- YZrN2 (space group R-3m), Nb substituting for Zr, 1 in 7: WC D(E) averaged from about 0.4 eV below to about 0.4 eV above E$_F$ 0.238 states/eV per atom